Computed values

formula; symmetry; case; theory; remark; result
MeSO3H adsorbed on dried amorphous SiO2, with strained, exposed Si and 1.4 free OH per nm²; -; adsorbed without dissociation, 0.69/nm²; ωB97M-V//r²SCAN+rVV10; "the same calculation in r2SCAN+rVV10 missed its lab check; one small patch, and a learned potential made the glass; the surface is metastable, as it has a lower form; at best metastable, as a reacted form is lower in r2SCAN+rVV10"; adsorption energy (negative if bound) -1.33 eV
reaction TiCl4(CO)(g) + e⁻ → TiCl3(CO)⁻(g) + Cl(g); -; -; r²SCAN-D4//ωB97X-D3(BJ); not checked against measurements; thermochemical onset at 0 K 0.67 eV
non-crystalline Ga-Zn oxide of metal composition Ga:Zn = 1:1; -; Ga atom (bonded to 5 O at 1.86 to 2.06 Å), undefected host, quenched structure no. 2; HSE06 on r²SCAN geometries; "such values missed their lab check; a learned potential made the glass"; gallium-71 quadrupolar coupling C_Q 24.7 MHz
amorphous Al3Y; -; melt-quenched; PBEsol; a learned potential made the glass; "dens. 3.51 g/cm³; volume change from the P63/mmc crystal with as many atoms (uncertain by 0.5 points or more) 4.8 %"
an O vacancy with added N near the interface of amorphous HfO2 on amorphous In2O3; -; 2.4 Å into the amorphous In2O3 from interface 1; HSE06; one site in one model; "spin-only total magnetic moment of the supercell, charge state +3 2 μ_B; distance from the N atom to its nearest bonded neighbor, O, in the +3 charge state 1.229 Å; IAO charge on the nitrogen atom (q = +3) -0.16 e; largest atomic Hirshfeld spin population, on N, charge state +3 0.96 μ_B"
hydroxylated wurtzite ZnO(0001), with 5.6 bridging OH per nm²; -; "surface Zn atom (bonded to 5 O; 1.1 Å below the adsorbate-free surface's top heavy atom; one of 2 alike) beside intact adsorbed aniline, coverage 0.92 per nm²"; r²SCAN+rVV10; "the slab has an unscreened polarization field; a bond of the surface opens"; "minimum Zn–O bond length 1.99 Å; longest Zn–O bond length 2.22 Å"
reaction CuI* + H* → Cu* + HI* on Al-terminated θ-CuAl2(001); -; -; harmonic transition-state theory on r²SCAN+rVV10//rev-vdW-DF2; "the same calculation in rev-vdW-DF2 missed its lab check on barriers; the surface itself rearranges; a lower path, on which other bonds change too, may exist; only an estimate, as no saddle converged"; log10 of the reverse rate constant in s⁻¹ at 300 °C, per site at unit coverages 9.8
bare TiN(100); -; "HfCl4 adsorbed on a full inhibitor layer of ethanol (bound by EtOH → C2H5O* + ½ H2; 6.7 per nm²), 1.78 nm² cell"; optB88-vdW//r²SCAN+rVV10; not checked against measurements; energy change on adsorption of the intact molecule (negative if bound) -0.48 eV
wurtzite AlN; -; substitutional C impurity at the Al site (C_Al), charge 0, spin 1/2, about Cs symmetry, nucleus: Al with 4 N at 1.85 to 1.99 Å, 3.06 Å from the atom with the most spin, mean of 2 alike; PBEsol on HSE06 geometries; the isotropic part lacks core polarization; "²⁷Al isotropic hyperfine coupling constant 17.7 MHz; ²⁷Al dipolar hyperfine coupling b (A∥ = a_iso + 2b) 1.44 MHz"
cubic GaAs; -; substitutional Be impurity at the Ga site (Be_Ga), q = -1; PBEsol (partly with r²SCAN force constants) + T-matrix; "not checked against measurements; the defect's scattering is probably a little low; a weak resonance can come from the cell's size"; ν_res for phonon scattering 3.3 THz
aminated monoclinic HfO2(001), with 3.8 bridging NH2 and 3.8 bridging OH per nm²; -; etch step *Hf + *OH + HBr(g) → *Hf-Br + H2O(g) (HBr turning OH into H2O), surface unit cell of 1.06 nm²; r²SCAN+rVV10; the surface is metastable, as it has a lower form; "zero-point correction to the activation barrier from the adsorbed state -0.04 eV; zero-point energy correction to the transition-state energy, relative to the separated reactants 0.01 eV; zero-point energy correction to the pre-reaction adsorption energy 0.05 eV"
amorphous multicomponent oxide with In, Ga and Zn cations in a mole ratio of 10:1:1; -; "O atom (bonded to 3 In; 3.59 Å from the defect) at an O vacancy (charge 0; the missing O was bonded to 3 In; nearest metals In at 1.3 Å, In at 1.9 Å, In at 2.5 Å, In at 3.6 Å and In at 3.6 Å)"; r2SCAN; "not checked against measurements; a learned potential made the glass; includes a lasting rearrangement of the glass; with the core hole its sign may differ"; "initial-state contribution to the O 1s binding energy shift from the average over O atoms in the defect-free film -0.50 eV; initial-state O 1s core-level binding energy shift relative to the same atom in the defect-free structure 0.00 eV"
Si(111) with one H on each top Si atom; -; etch step (*Si)3SiH + H2O2(g) → (*Si)3Si(OH) + H2O(g) (H2O2 replacing H), surface unit cell of 1.15 nm²; RPBE//r²SCAN+rVV10; not checked against measurements; ΔEr from isolated reactants to desorbed products -3.87 eV
am-InGaZnO4 with a surface OH concentration of 6.9 per nm²; -; "N atom (in a molecule with no bond to the surface; bonded to H and 2 Si; accepting an H bond from O, donating an H bond to O) of intact adsorbed SiMe3(NHSiMe3), surface coverage 0.86 nm⁻²"; PBEsol ΔSCF on r²SCAN+rVV10 geometries; "its lab check passed, but had no case like this; one small patch, and a learned potential made the glass; the surface is metastable, as it has a lower form"; N 1s BE (vs. E_vac of the adsorbate-free surface, one-point calibration to experiment) 402.60 eV
wurtzite GaN; P63mc; vacancy of Ga next to interstitial H, charge +1, spin 3/2, about Cs symmetry, nucleus: N with 4 Ga at 1.94 to 1.96 Å, 2.99 Å from the atom with the most spin, mean of 4 alike; r²SCAN on HSE06 geometries; "a state with opposed spins is lower; the ground state is unsure"; "¹⁴N nuclear quadrupole coupling constant 0.24 MHz; Voronoi atomic spin population ρ 0.051 electrons"
β-Si3N4; P6_3/m; O in an interstitial position next to H in an interstitial position (O_i–H_i), charge 0, spin 1/2, about C1 symmetry, nucleus: N with 3 Si at 1.75 to 1.77 Å, 2.16 Å from the atom with the most spin; r²SCAN on HSE06 geometries; this charge is never the stable one; "¹⁴N nuclear quadrupole coupling constant -0.54 MHz; Voronoi atomic spin population ρ 0.324 electrons"
reaction between neutral C2H3N3 and the [Cu(H2O)4]⁺ cation in water that yields [Cu(C2H3N3)(H2O)2]⁺ and releases 2 H2O; -; ligand, in any protonation state: 1,2,3-triazole; DLPNO-CCSD(T)/CBS//B3LYP-D4 plus ωB97M-V/SMD solvation with no outer waters; "the same calculation in ωB97M-V/SMD missed its lab check; the method's mean absolute error on like measurements is 9.5 log units"; log K for binding at 25 °C 7.7
SiMe3(NMe2) adsorbed on bare Ge(100), with buckled dimers (p(2×2)); -; adsorbed without dissociation, 0.78/nm²; RPA@PBEsol//r²SCAN+rVV10; not checked against measurements; adsorption energy (negative if bound) -1.26 eV
gas-phase dissociative electron attachment e⁻ + Se(NMe2)(OH) → Se(NMe2)⁻ + OH; -; -; PBE0-D3(BJ)//ωB97X-D3(BJ); not checked against measurements; thermochemical onset at 0 K 1.18 eV
gas-phase dissociative ionization e⁻ + IrH(chd) → IrH + chd⁺ + 2 e⁻; -; chd: 1,3-cyclohexadiene; r²SCAN-D4//ωB97X-D3(BJ); not checked against measurements; thermochemical onset at 0 K 10.96 eV
wurtzite ZnS doped with 25% Cd on the cation sites; -; zero pressure, one Zn36Cd12S48 SQS, single-domain state; PBEsol; not checked against measurements; "e33 0.25 C/m²; e31 -0.18 C/m²; e15 -0.13 C/m²; clamped-film piezoelectric coefficient e31,f -0.27 C/m²"
hexagonal GeO2; -; substitutional N impurity at the O site (N_O), charge 0, spin 1/2, about C1 symmetry, nucleus: O with 2 Ge at 1.74 Å, 2.96 Å from the atom with the most spin; HSE06; -; "Fermi contact hyperfine coupling a_iso of ¹⁷O -3.77 MHz; oxygen-17 anisotropic hyperfine constant b, defined by A∥ = a + 2b -1.26 MHz; ¹⁷O quadrupolar coupling constant CQ -7.66 MHz; asymmetry of the EFG tensor 0.55; Voronoi atomic spin population ρ 0.006 electrons; spin-up minus spin-down p occupation in the atom's PAW sphere 0.005 electrons"
amorphous Al2O3 film surface with an areal OH density of 7.2/nm²; -; "reaction O-H* + WCl5 → O-WCl4* + HCl at a full inhibitor layer of acetylacetone (enol) (bound by Hacac + OH* → C5H7O2* + H2O; 3.6 per nm²), 1.11 nm² surface unit cell"; optB88-vdW//r²SCAN+rVV10; "not checked against measurements; a surface atom is drawn up, over an unknown barrier; an unconfirmed saddle; one patch of a glass that a learned potential made; the slab has a lower form"; "saddle-point energy relative to the isolated reactants 0.75 eV; ΔE‡ (from the adsorbed state) 1.65 eV; shift of the transition-state energy by the inhibitor, inhibited less uninhibited surface, each at its best site 2.15 eV"
non-crystalline In-Ga oxide of metal composition In:Ga = 3:1; -; O atom (bonded to 4 In at 2.04 to 2.30 Å), undefected host, quenched structure no. 4; r2SCAN; "such values missed their lab check; a learned potential made the glass"; "¹⁷O QCC (C_Q) -2.95 MHz; asymmetry ηQ of the quadrupole coupling tensor 0.33"